DFT results

Mg$_2$RuGa$_3$ intermetallic in R$\bar{3}$m, no. 166, zinc-on-gallium substitution, substitution level 1/12 by HSE06 hybrid DFT → substitution energy E$_{sub}$ 0.01 eV
In4Sn5 in C2/m by PET-MAD-S 1.6 (machine-learned potential) (remark: doubtful: it relaxed to a cell whose proportions differ from the given one's by over 8%) → G$_H$ 5.26 GPa, Young's modulus E in the Hill approximation 15.19 GPa, polycrystalline Poisson's ratio ν (Hill average) 0.443, v$_L$ (polycrystal) 2.668 km s⁻¹, transverse sound velocity v$_t$ of the polycrystalline aggregate 0.851 km s⁻¹, Debye temperature (elastic) 96.49 K
zirconium tantalum aluminum carbide (Zr$_2$Ta$_2$AlC$_3$) in P3m1, no. 156, neutral aluminum antisite on the tantalum site (site 4 of 4), 48 atoms per supercell by optB88-vdW → electronic density of states near the Fermi level (within about 0.4 eV) 0.379 states/eV per atom
NbMo$_5$ intermetallic in C2/m, no. 12, (010) facet, slab thickness = 4.5 Å by HSE06 hybrid DFT (remark: doubtful: it includes the strain energy of another functional's geometry) → surface energy 3.06 J m-2